crystal; space group; system; functional; remark; surface formation energy [J m-2]; lab value
AgCuTi2; P4mm; (110) slab, t_film = 4.5 Å; r2SCAN+SOC; doubtful: it includes the strain energy of another functional's geometry; 1.82; -
RhRu; C2/m; (001) slab, t_film = 4.6 Å; PET-MAD-S 1.6 (machine-learned potential); -; 2.70; -
AsSbSnZn; R3m; (11-20) slab, t_film = 8.5 Å; DFT (r2SCAN); -; 0.54; -
BCsSe3; P21/c; (001) slab, t_film = 11.8 Å; DFT (PBE); doubtful: it includes the strain energy of another functional's geometry; 0.16; -
ZrTiN2; R-3m; (11-20) surface, 6.3 Å film; MACE-MPA-0 (machine-learned potential); -; 2.39; -
ClHLi2; R-3m; (11-20) slab, t_film = 15.0 Å; DFT (PBEsol); -; 0.31; -
rutile HfO2; P42/mnm; (001) surface, 8.1 Å film; PW91; doubtful: it includes the strain energy of another functional's geometry; 2.02; -
NbReSi; P-62m; (10-10) surface, 6.0 Å film; AM05; doubtful: it includes the strain energy of another functional's geometry; 3.14; -
C2SiTa; R3m; (11-20) slab, t_film = 9.6 Å; DFT (r2SCAN); doubtful: it includes the strain energy of another functional's geometry; 1.96; -
boron monophosphide; R-3m; (11-20) slab, t_film = 4.8 Å; DFT (PBEsol); doubtful: it includes the strain energy of another functional's geometry; 2.19; -
GeSiN2O; P21; (001) surface, 14.4 Å film; WC; doubtful: it includes the strain energy of another functional's geometry; 1.57; -
NbTa; Pm-3m; (110) slab, t_film = 9.3 Å; DFT (PBEsol); -; 2.43; -
Ni3Sn3Bi; Cm; (010) surface, 8.2 Å film; DFT (PBEsol); -; 1.08; -
LaCuOSe; P4/nmm; (100) surface, 6.1 Å film; MACE-MPA-0 (machine-learned potential); -; 0.80; -
Co2P2Sr; I4/mmm; (101) slab, t_film = 7.1 Å; DFT (r2SCAN); doubtful: it includes the strain energy of another functional's geometry; 1.23; -
zinc telluride; P6422; (11-20) slab, t_film = 7.8 Å; DFT (PBEsol); -; 0.59; ZnTe (F-43m): surface energy = 0.56 J/m² ((110) face, fracture energy, fracture experiments)